Relaxed structures from a DFT study of interstitial Mg at the threading edge (a-type) dislocation in AlN (P63mc)

They can include metastable forms and reference structures, such as a clean host or a free molecule. Learned potentials proposed many of the starting structures, and made any amorphous part.

The defect in the dipole's cell (Al340MgN340, charge +2), relaxed in r2SCAN:
681
Lattice="26.4386 0 -0.0002 1.6211 26.9622 -0.0001 0 0 9.9566" pbc="T T T"
Al 23.693 13.546 0.007
Al 22.215 16.158 0.038
Al 25.108 16.352 0.022
Al 1.561 16.64 0.003
Al 23.546 18.954 0.049
Al 26.36 19.284 0.032
Al 2.884 19.492 0.003
Al 24.096 21.813 0.014
Al 19.854 22.082 0.001
Al 27.413 22.064 0.002
Al 22.139 24.452 0.005
Al 25.527 24.568 0
N 11.765 8.762 1.849
N 8.991 9.062 1.814
N 19.872 21.953 1.84
N 16.731 22.2 1.84
N 22.166 0.147 1.904
N 18.893 0.185 1.904
N 25.484 0.271 1.899
N 2.363 0.43 1.897
N 15.565 0.383 1.896
N 5.678 0.601 1.895
N 12.244 0.587 1.893
N 8.962 0.677 1.895
N 20.551 2.819 1.895
N 23.787 2.826 1.897
N 0.628 2.937 1.895
N 17.306 2.904 1.895
N 3.942 3.103 1.895
N 14 3.089 1.895
N 7.299 3.31 1.897
N 10.646 3.311 1.896
N 18.997 5.519 1.891
N 22.175 5.476 1.891
N 25.364 5.514 1.892
N 2.154 5.641 1.895
N 15.792 5.643 1.894
N 5.449 5.857 1.902
N 12.506 5.868 1.9
N 8.985 6.251 1.928
N 20.657 8.186 1.883
N 23.721 8.175 1.885
N 17.616 8.289 1.881
N 26.776 8.264 1.884
N 3.341 8.451 1.878
N 14.632 8.477 1.875
N 6.219 8.742 1.852
N 22.198 10.874 1.881
N 25.184 10.924 1.881
N 19.218 10.957 1.877
N 1.695 11.102 1.878
N 16.282 11.151 1.875
N 4.598 11.36 1.87
N 13.383 11.39 1.866
N 7.492 11.616 1.852
N 10.487 11.626 1.85
N 20.728 13.603 1.877
N 23.68 13.579 1.883
N 26.607 13.75 1.881
N 17.817 13.821 1.875
N 3.07 14.011 1.88
N 14.912 14.056 1.872
N 5.996 14.229 1.868
N 11.984 14.249 1.864
N 8.99 14.31 1.862
N 22.201 16.221 1.899
N 19.329 16.446 1.862
N 25.108 16.367 1.894
N 1.546 16.668 1.892
N 16.439 16.732 1.877
N 4.486 16.871 1.879
N 13.491 16.903 1.869
N 7.479 16.98 1.872
N 10.495 16.989 1.869
N 23.587 18.939 1.891
N 20.855 19.075 1.856
N 26.381 19.317 1.914
N 18.035 19.401 1.888
N 2.893 19.506 1.889
N 5.917 19.629 1.881
N 15.058 19.561 1.869
N 8.976 19.68 1.876
N 12.033 19.655 1.872
N 24.312 21.91 1.891
N 27.457 22.062 1.906
N 4.201 22.218 1.894
N 7.374 22.316 1.886
N 10.528 22.34 1.881
N 13.659 22.289 1.875
N 22.134 24.382 1.93
N 18.726 24.647 1.899
N 25.546 24.576 1.913
N 2.424 24.733 1.901
N 5.705 24.888 1.894
N 15.414 24.863 1.886
N 8.95 24.978 1.89
N 12.175 24.968 1.887
Al 25.95 21.088 2.449
Al 18.109 21.21 2.429
Al 18.915 2.012 2.475
Al 22.167 1.971 2.475
Al 25.453 2.07 2.475
Al 2.32 2.224 2.475
Al 15.615 2.188 2.473
Al 5.651 2.404 2.474
Al 12.285 2.394 2.472
Al 8.97 2.492 2.472
Al 20.575 4.623 2.476
Al 23.776 4.63 2.477
Al 0.568 4.729 2.478
Al 17.368 4.709 2.475
Al 3.841 4.891 2.479
Al 14.105 4.884 2.476
Al 7.197 5.099 2.497
Al 10.748 5.105 2.494
Al 19.102 7.316 2.479
Al 22.186 7.271 2.48
Al 25.278 7.309 2.481
Al 1.912 7.429 2.482
Al 16.05 7.438 2.479
Al 4.913 7.62 2.482
Al 13.065 7.633 2.479
Al 7.74 7.928 2.485
Al 10.25 7.941 2.486
Al 20.684 9.971 2.482
Al 23.706 9.96 2.483
Al 17.689 10.081 2.478
Al 26.714 10.052 2.482
Al 3.234 10.243 2.478
Al 14.748 10.275 2.473
Al 6.133 10.515 2.47
Al 11.854 10.534 2.468
Al 8.992 10.759 2.466
Al 22.199 12.642 2.486
Al 19.214 12.731 2.481
Al 25.193 12.696 2.486
Al 1.698 12.887 2.481
Al 16.29 12.942 2.474
Al 4.602 13.143 2.475
Al 13.385 13.174 2.47
Al 7.513 13.363 2.473
Al 10.471 13.373 2.471
Al 20.705 15.349 2.492
Al 23.7 15.327 2.497
Al 26.635 15.521 2.485
Al 17.798 15.595 2.478
Al 3.085 15.798 2.482
Al 14.902 15.843 2.471
Al 6.014 15.999 2.477
Al 11.967 16.018 2.471
Al 8.989 16.075 2.472
Al 22.214 17.949 2.498
Al 25.081 18.131 2.483
Al 19.328 18.171 2.466
Al 1.492 18.457 2.493
Al 16.466 18.517 2.477
Al 4.446 18.651 2.48
Al 13.509 18.684 2.467
Al 7.461 18.757 2.474
Al 10.495 18.767 2.47
Al 2.671 21.28 2.475
Al 15.154 21.345 2.465
Al 5.821 21.41 2.473
Al 12.074 21.44 2.467
Al 8.957 21.464 2.47
Al 23.941 23.65 2.464
Al 20.339 23.727 2.49
Al 27.265 23.849 2.472
Al 4.11 24.004 2.475
Al 16.992 23.973 2.465
Al 7.349 24.106 2.471
Al 10.556 24.132 2.468
Al 13.758 24.081 2.464
Al 22.145 26.261 2.476
Al 25.482 26.375 2.472
Al 2.366 26.526 2.475
Al 18.802 26.456 2.477
Al 5.677 26.683 2.473
Al 15.476 26.658 2.47
Al 8.953 26.779 2.47
Al 12.202 26.77 2.468
Mg 23.007 20.664 2.642
Al 20.443 20.551 2.806
N 7.709 7.838 4.338
N 10.281 7.845 4.337
N 11.852 10.506 4.348
N 8.994 10.729 4.322
N 7.522 13.345 4.348
N 10.467 13.354 4.346
N 21.474 20.771 4.276
N 18.462 21.142 4.31
N 18.914 2.025 4.386
N 22.168 1.986 4.387
N 25.451 2.091 4.385
N 2.318 2.249 4.385
N 15.617 2.205 4.384
N 5.655 2.428 4.388
N 12.287 2.41 4.386
N 8.973 2.51 4.387
N 20.577 4.633 4.38
N 23.776 4.643 4.38
N 0.563 4.746 4.381
N 17.373 4.72 4.38
N 3.835 4.911 4.384
N 14.113 4.9 4.382
N 7.215 5.131 4.39
N 10.739 5.131 4.389
N 19.108 7.315 4.371
N 22.186 7.274 4.373
N 25.273 7.311 4.372
N 1.897 7.424 4.369
N 16.067 7.429 4.367
N 4.881 7.596 4.36
N 13.1 7.606 4.358
N 20.682 9.969 4.369
N 23.706 9.958 4.371
N 26.719 10.043 4.369
N 17.687 10.071 4.366
N 3.24 10.225 4.365
N 14.747 10.258 4.362
N 6.138 10.487 4.351
N 22.196 12.642 4.371
N 19.205 12.727 4.366
N 25.202 12.687 4.371
N 1.716 12.867 4.369
N 16.286 12.934 4.365
N 4.617 13.124 4.362
N 13.376 13.156 4.357
N 23.709 15.317 4.375
N 20.695 15.357 4.368
N 26.661 15.496 4.372
N 17.817 15.614 4.368
N 3.097 15.781 4.371
N 14.904 15.83 4.361
N 6.022 15.986 4.361
N 11.966 16.007 4.356
N 8.992 16.066 4.356
N 22.216 17.933 4.373
N 25.121 18.082 4.369
N 19.442 18.278 4.358
N 1.483 18.443 4.384
N 16.517 18.51 4.364
N 4.441 18.644 4.374
N 13.531 18.679 4.361
N 7.462 18.754 4.367
N 10.503 18.764 4.363
N 25.864 21.058 4.414
N 2.638 21.281 4.393
N 15.26 21.339 4.37
N 5.81 21.417 4.381
N 12.107 21.442 4.371
N 8.963 21.469 4.374
N 20.384 23.725 4.397
N 23.903 23.65 4.408
N 17.042 23.938 4.377
N 27.242 23.852 4.398
N 4.1 24.019 4.388
N 7.349 24.12 4.381
N 10.565 24.141 4.377
N 13.781 24.082 4.375
N 22.15 26.275 4.397
N 25.474 26.395 4.391
N 2.36 26.546 4.389
N 18.81 26.462 4.388
N 5.677 26.705 4.386
N 15.488 26.661 4.383
N 8.957 26.796 4.383
N 12.209 26.782 4.381
Al 10.645 3.336 4.95
Al 5.438 5.867 4.938
Al 12.518 5.877 4.934
Al 8.984 6.308 4.856
Al 11.759 8.723 4.95
Al 8.992 9.002 4.936
Al 18.887 0.228 4.964
Al 22.17 0.193 4.968
Al 25.494 0.31 4.969
Al 15.561 0.415 4.962
Al 2.37 0.464 4.965
Al 5.683 0.627 4.961
Al 12.243 0.608 4.958
Al 8.963 0.697 4.957
Al 20.552 2.846 4.963
Al 17.302 2.933 4.96
Al 23.793 2.857 4.963
Al 0.632 2.967 4.963
Al 3.944 3.133 4.959
Al 13.998 3.117 4.956
Al 7.301 3.338 4.951
Al 19 5.532 4.96
Al 22.177 5.489 4.963
Al 25.363 5.53 4.961
Al 2.147 5.655 4.956
Al 15.799 5.655 4.953
Al 20.657 8.182 4.966
Al 23.722 8.173 4.967
Al 17.618 8.281 4.964
Al 26.777 8.257 4.966
Al 3.339 8.435 4.965
Al 14.637 8.46 4.961
Al 6.225 8.706 4.952
Al 19.209 10.941 4.969
Al 22.197 10.861 4.974
Al 25.194 10.905 4.973
Al 1.712 11.077 4.969
Al 16.271 11.131 4.964
Al 4.616 11.333 4.962
Al 13.368 11.363 4.958
Al 7.507 11.585 4.956
Al 10.476 11.594 4.955
Al 23.692 13.547 4.984
Al 20.717 13.582 4.979
Al 26.636 13.712 4.979
Al 17.805 13.806 4.969
Al 3.096 13.981 4.968
Al 14.891 14.027 4.961
Al 6.016 14.205 4.963
Al 11.968 14.224 4.959
Al 8.991 14.29 4.958
Al 22.205 16.167 4.984
Al 25.151 16.292 4.992
Al 19.338 16.468 4.987
Al 1.575 16.636 4.979
Al 16.422 16.701 4.967
Al 4.505 16.85 4.972
Al 13.479 16.882 4.962
Al 7.486 16.966 4.964
Al 10.492 16.976 4.961
Al 26.384 19.272 5.003
Al 18.063 19.358 4.967
Al 2.897 19.489 4.983
Al 15.073 19.539 4.965
Al 5.92 19.623 4.971
Al 12.038 19.647 4.961
Al 8.978 19.676 4.964
Al 27.46 22.075 4.987
Al 4.202 22.23 4.974
Al 16.883 22.156 4.965
Al 7.378 22.326 4.966
Al 10.539 22.347 4.961
Al 13.697 22.289 4.96
Al 22.131 24.464 4.976
Al 25.566 24.63 4.975
Al 18.742 24.673 4.974
Al 2.433 24.764 4.973
Al 5.711 24.912 4.966
Al 15.426 24.867 4.96
Al 8.954 24.996 4.961
Al 12.179 24.982 4.958
Al 20.972 19.09 5.087
Al 20.167 21.971 5.088
Al 24.434 22.04 5.136
Al 23.644 18.623 5.161
N 6.219 8.741 6.83
N 11.765 8.762 6.828
N 8.991 9.062 6.792
N 4.598 11.36 6.848
N 13.384 11.391 6.844
N 7.492 11.617 6.83
N 10.488 11.626 6.829
N 14.914 14.059 6.85
N 5.995 14.23 6.847
N 11.985 14.249 6.842
N 8.99 14.31 6.841
N 22.226 16.207 6.841
N 13.496 16.902 6.848
N 10.497 16.989 6.847
N 18.075 19.396 6.845
N 15.082 19.55 6.85
N 22.166 0.146 6.883
N 18.895 0.195 6.881
N 25.472 0.25 6.88
N 2.359 0.423 6.875
N 15.567 0.385 6.874
N 5.677 0.598 6.874
N 12.25 0.58 6.872
N 8.964 0.673 6.873
N 20.553 2.82 6.874
N 23.788 2.825 6.874
N 0.624 2.93 6.874
N 17.306 2.906 6.874
N 3.941 3.1 6.874
N 14.001 3.09 6.872
N 7.299 3.308 6.875
N 10.647 3.308 6.874
N 18.998 5.52 6.869
N 22.176 5.476 6.869
N 25.364 5.514 6.87
N 2.152 5.639 6.874
N 15.791 5.645 6.873
N 5.448 5.856 6.88
N 12.506 5.869 6.879
N 8.985 6.25 6.906
N 20.657 8.188 6.862
N 23.721 8.176 6.863
N 17.617 8.292 6.86
N 26.777 8.264 6.862
N 3.341 8.451 6.857
N 14.633 8.48 6.854
N 22.198 10.877 6.858
N 25.185 10.923 6.859
N 19.22 10.963 6.856
N 1.694 11.104 6.858
N 16.286 11.16 6.854
N 20.732 13.614 6.855
N 23.685 13.575 6.858
N 17.829 13.847 6.858
N 26.604 13.757 6.863
N 3.069 14.011 6.857
N 25.099 16.389 6.867
N 19.37 16.53 6.872
N 1.544 16.666 6.868
N 16.445 16.736 6.853
N 4.484 16.872 6.858
N 7.479 16.98 6.851
N 23.594 18.979 6.907
N 21.025 19.178 6.941
N 26.373 19.3 6.878
N 2.888 19.505 6.868
N 5.916 19.629 6.86
N 8.979 19.679 6.855
N 12.044 19.652 6.851
N 24.051 21.777 6.915
N 20.062 21.96 6.913
N 27.395 22.039 6.885
N 16.884 22.134 6.857
N 4.187 22.213 6.873
N 7.374 22.314 6.865
N 10.54 22.337 6.86
N 13.702 22.277 6.856
N 22.13 24.414 6.899
N 25.502 24.512 6.886
N 2.41 24.717 6.88
N 18.742 24.658 6.883
N 15.437 24.839 6.867
N 5.702 24.884 6.873
N 8.953 24.975 6.869
N 12.184 24.961 6.866
Al 15.614 2.189 7.45
Al 12.288 2.39 7.449
Al 8.971 2.489 7.45
Al 6.132 10.514 7.449
Al 11.855 10.535 7.446
Al 8.992 10.759 7.444
Al 13.388 13.176 7.448
Al 10.472 13.373 7.449
Al 14.913 15.847 7.449
Al 11.971 16.019 7.449
Al 16.519 18.527 7.445
Al 13.527 18.684 7.445
Al 10.501 18.768 7.448
Al 18.436 21.173 7.416
Al 15.235 21.335 7.425
Al 12.097 21.438 7.441
Al 8.962 21.463 7.447
Al 20.357 23.697 7.447
Al 17.034 23.937 7.429
Al 10.561 24.129 7.446
Al 13.774 24.071 7.441
Al 18.805 26.457 7.445
Al 15.486 26.644 7.443
Al 8.954 26.776 7.448
Al 12.206 26.765 7.446
Al 18.915 2.016 7.453
Al 22.169 1.97 7.455
Al 25.447 2.059 7.455
Al 2.318 2.219 7.454
Al 5.651 2.402 7.452
Al 20.576 4.624 7.455
Al 23.777 4.628 7.455
Al 0.566 4.726 7.456
Al 17.367 4.711 7.453
Al 3.84 4.888 7.457
Al 14.105 4.885 7.454
Al 7.197 5.098 7.476
Al 10.749 5.104 7.471
Al 19.102 7.318 7.458
Al 22.186 7.272 7.458
Al 25.278 7.309 7.459
Al 1.911 7.428 7.461
Al 16.05 7.44 7.457
Al 4.912 7.62 7.461
Al 13.066 7.635 7.457
Al 7.74 7.928 7.464
Al 10.25 7.941 7.464
Al 20.684 9.974 7.46
Al 23.706 9.961 7.461
Al 17.691 10.085 7.457
Al 26.714 10.052 7.461
Al 3.234 10.244 7.457
Al 14.751 10.279 7.451
Al 22.199 12.645 7.465
Al 19.218 12.74 7.459
Al 25.194 12.693 7.467
Al 1.696 12.89 7.461
Al 16.299 12.956 7.451
Al 4.602 13.144 7.454
Al 7.513 13.364 7.451
Al 23.706 15.318 7.482
Al 20.716 15.367 7.469
Al 26.63 15.53 7.474
Al 17.829 15.639 7.453
Al 3.083 15.797 7.462
Al 6.013 16 7.455
Al 8.99 16.076 7.451
Al 22.216 17.891 7.521
Al 25.1 18.137 7.529
Al 19.455 18.336 7.47
Al 1.492 18.453 7.474
Al 4.445 18.652 7.461
Al 7.462 18.758 7.452
Al 22.591 20.504 7.488
Al 25.9 21.024 7.497
Al 2.651 21.275 7.461
Al 5.816 21.409 7.453
Al 23.84 23.633 7.488
Al 27.246 23.83 7.465
Al 4.105 24 7.456
Al 7.349 24.104 7.45
Al 22.14 26.269 7.457
Al 25.464 26.344 7.459
Al 2.361 26.515 7.456
Al 5.676 26.68 7.452
N 19.108 7.314 9.349
N 1.896 7.423 9.347
N 16.067 7.429 9.345
N 4.88 7.597 9.338
N 13.099 7.608 9.336
N 7.708 7.839 9.316
N 10.281 7.846 9.315
N 20.682 9.967 9.347
N 23.707 9.957 9.349
N 26.718 10.043 9.347
N 17.686 10.071 9.344
N 3.238 10.228 9.343
N 14.747 10.258 9.34
N 6.136 10.488 9.329
N 11.852 10.506 9.326
N 8.993 10.73 9.301
N 22.197 12.638 9.349
N 19.205 12.725 9.343
N 25.202 12.685 9.35
N 1.707 12.877 9.348
N 16.286 12.935 9.341
N 4.614 13.126 9.34
N 13.376 13.156 9.335
N 7.52 13.345 9.326
N 10.466 13.354 9.324
N 20.706 15.347 9.345
N 17.817 15.618 9.34
N 14.905 15.831 9.341
N 6.017 15.987 9.34
N 11.964 16.006 9.334
N 8.989 16.065 9.334
N 16.517 18.514 9.345
N 13.526 18.676 9.339
N 7.457 18.754 9.345
N 10.499 18.763 9.34
N 15.225 21.335 9.332
N 12.096 21.441 9.345
N 18.915 2.027 9.365
N 22.169 1.98 9.366
N 25.447 2.08 9.363
N 2.317 2.246 9.363
N 15.615 2.212 9.361
N 5.654 2.428 9.366
N 12.286 2.413 9.363
N 8.972 2.511 9.365
N 20.578 4.632 9.358
N 23.776 4.64 9.359
N 0.561 4.743 9.359
N 17.373 4.721 9.358
N 3.834 4.91 9.362
N 14.112 4.902 9.36
N 7.214 5.132 9.368
N 10.739 5.133 9.367
N 22.186 7.273 9.351
N 25.273 7.31 9.351
N 23.707 15.308 9.356
N 26.629 15.523 9.355
N 3.086 15.783 9.351
N 22.225 17.859 9.364
N 25.057 18.134 9.378
N 19.44 18.303 9.355
N 1.465 18.444 9.363
N 4.433 18.646 9.353
N 22.611 20.575 9.416
N 25.848 21.051 9.393
N 18.372 21.157 9.352
N 2.624 21.283 9.37
N 5.805 21.417 9.358
N 8.959 21.469 9.35
N 23.855 23.625 9.394
N 20.362 23.744 9.387
N 27.234 23.847 9.376
N 4.097 24.018 9.366
N 17.032 23.955 9.351
N 7.347 24.12 9.359
N 10.562 24.142 9.354
N 13.777 24.084 9.353
N 22.141 26.269 9.382
N 25.464 26.36 9.369
N 2.358 26.541 9.366
N 18.805 26.485 9.363
N 5.675 26.704 9.364
N 15.485 26.669 9.358
N 8.956 26.796 9.361
N 12.207 26.784 9.358
Al 8.985 6.309 9.834
Al 18.888 0.232 9.943
Al 22.171 0.182 9.944
Al 25.485 0.294 9.943
Al 15.554 0.427 9.939
Al 2.368 0.462 9.943
Al 5.681 0.627 9.938
Al 12.24 0.613 9.934
Al 8.962 0.698 9.935
Al 20.553 2.844 9.941
Al 17.302 2.935 9.938
Al 23.792 2.853 9.941
Al 0.63 2.963 9.939
Al 3.943 3.132 9.937
Al 13.996 3.121 9.934
Al 7.3 3.339 9.929
Al 10.644 3.338 9.927
Al 19.001 5.531 9.938
Al 22.177 5.488 9.941
Al 25.363 5.529 9.939
Al 2.146 5.654 9.934
Al 15.799 5.656 9.931
Al 5.438 5.867 9.916
Al 12.517 5.878 9.912
Al 20.657 8.182 9.944
Al 23.722 8.172 9.945
Al 17.618 8.281 9.942
Al 26.777 8.257 9.945
Al 3.337 8.436 9.942
Al 14.637 8.461 9.938
Al 6.224 8.706 9.93
Al 11.759 8.724 9.928
Al 8.992 9.002 9.914
Al 19.208 10.939 9.947
Al 1.709 11.083 9.947
Al 16.271 11.131 9.94
Al 4.615 11.334 9.94
Al 13.368 11.363 9.936
Al 7.506 11.585 9.934
Al 10.475 11.594 9.933
Al 17.805 13.807 9.941
Al 3.092 13.983 9.948
Al 14.892 14.028 9.938
Al 6.013 14.205 9.941
Al 11.968 14.224 9.937
Al 8.99 14.29 9.936
Al 19.346 16.465 9.93
Al 16.424 16.704 9.94
Al 4.498 16.851 9.949
Al 13.478 16.881 9.938
Al 7.483 16.966 9.942
Al 10.49 16.975 9.938
Al 21.018 19.075 9.94
Al 18.054 19.366 9.942
Al 15.064 19.541 9.932
Al 5.915 19.623 9.948
Al 12.033 19.647 9.937
Al 8.975 19.676 9.941
Al 4.192 22.228 9.95
Al 16.804 22.174 9.898
Al 7.374 22.325 9.943
Al 10.533 22.347 9.937
Al 13.678 22.29 9.929
Al 18.706 24.719 9.945
Al 2.424 24.756 9.95
Al 5.709 24.911 9.944
Al 15.414 24.88 9.934
Al 8.952 24.996 9.939
Al 12.175 24.985 9.936
Al 22.197 10.859 9.952
Al 25.194 10.905 9.952
Al 20.718 13.578 9.955
Al 26.624 13.73 9.954
